Calculated properties

vacancy-ordered double perovskite Rb2PdCl6(111) surface [Fm-3m, #225], film thickness 5.7 Å by SCAN => electron affinity (EA) 5.21 eV
W2GeSi3(010) surface [Amm2, #38], film thickness 9.1 Å by DFT (PBEsol) => γ_surf 2.35 J/m2
Mg3MnO4 [Pm-3m, #221], Cr atom occupying a Mn lattice site (Cr_Mn), 1 of 4 replaced by DFT (PBEsol) => total magnetic moment per cell 1.042 μ_B, max. atomic spin moment ms 4.248 μ_B
ZrGa3 [I4/mmm, #139], Ta atom occupying a Zr lattice site (Ta_Zr), 1 of 9 replaced by PET-OMat-S (machine-learned potential) => energy of substitution 1.36 eV